Simulation summary

[r2SCAN shifted to the HSE06 gap + spin-orbit coupling] C8H10Cl2O4Pb2 in P21/c: threshold energy for direct absorption of 1 per micrometer = 4.58 eV, theoretical excess of the optical onset over the energy gap = 0.22 eV, threshold energy for direct absorption of 10 per micrometer = 4.76 eV, absorption coefficient at 589 nm from direct transitions = 0.00 per μm, η_max of an ideal 0.5 μm thick solar cell (direct transitions only) = 0.0 %
[r2SCAN+rVV10] La₆AlTe₅ in C2/m: maximum ρλ over the transport axes = 27.3 ×10⁻¹⁶ Ω m²
[DFT (r2SCAN)] La₅Ag₅Zn₂ in C2/m: volume per atom = 26 Å^3/atom
[DFT (r2SCAN)] Pt5Cu3 in P1: number of 5d electrons per platinum atom in filled states = 9.0, mean energy of the filled platinum 5d states measured from the Fermi level = -3.38 eV, number of 3d electrons per copper atom in filled states = 9.7, mean energy of the filled copper 3d states measured from the Fermi level = -2.36 eV
[r2SCAN+rVV10 shifted to the HSE06 gap] KLiB₂Br₈ in R3̄: RI (long-wavelength limit) = 1.84, high-frequency relative permittivity = 3.38, refractive index at a wavelength of 589 nm = 1.87, Δn (long-wavelength limit) = 0.011, birefringence Δn at 589 nm = 0.012, νd = 38
[DFT (r2SCAN)] Mg₃Pd in Pmmn: imaginary part of the interband dielectric function at 3 eV = 8.0, imaginary part of the interband dielectric function at 5 eV = 2.6
[DFT (r2SCAN)] NdVGe₃ in P6₃/mmc: R(450 nm) = 55 %, R(550 nm) = 57 %, R(633 nm) = 56 %, R(650 nm) = 55 %
[r2SCAN+rVV10] Sr₄As₃ in Pbam: G-modulus = 24.7 GPa, Young's modulus (Y) = 61.0 GPa, ν = 0.24, ρ_calc = 4.50 g cm⁻³, B = 38.2 GPa, A^U = 0.16
[r2SCAN+rVV10] KAgHgCl₄ in P2₁/m: theoretical Eg = 2.3 eV
[DFT (r2SCAN)] Pt₆B in C2/c: mean imaginary part of the interband dielectric function from 800 to 2500 nm = 47
[DFT (r2SCAN)] La₃Pd₅ in Cmcm: average volume of lanthanum atoms by Bader partitioning = 21.3 Å³, average volume of palladium atoms by Bader partitioning = 22.6 Å³
[r2SCAN+rVV10] In₂Se (indium(I) selenide) in P3̄m1: 5s-projected local density of states at the Fermi level per eV per indium atom = 0.12, 5p-projected local density of states at the Fermi level per eV per indium atom = 0.23, 4p-projected local density of states at the Fermi level per eV per selenium atom = 0.12
[DFT (r2SCAN)] Heusler Fe₂VGe: D(EF) = 0.34 per eV per atom
[DFT (r2SCAN)] MgRh₆Ga₅ in Immm: ΔEf = -0.8 eV/atom
[DFT (r2SCAN)] Pt2AsTe in P-6m2: 5d-projected local density of states at the Fermi level per eV per platinum atom = 0.52, 4s-projected local density of states at the Fermi level per eV per arsenic atom = 0.11, 4p-projected local density of states at the Fermi level per eV per arsenic atom = 0.43, 5s-projected local density of states at the Fermi level per eV per tellurium atom = 0.054, 5p-projected local density of states at the Fermi level per eV per tellurium atom = 0.63
[hybrid DFT (HSE06)] K₂IF₇ in C2/c: theoretical Eg = 5.0 eV